DFT results

vdW-DF-cx predicts that monoclinic Fe6Ir2RhAu3 (space group C2/m) (remark: doubtful: it includes the strain energy of another functional's geometry) has a mixing energy relative to Fe2RhAu and Fe2IrAu in the P4/mmm structure of 1.529 meV atom⁻¹.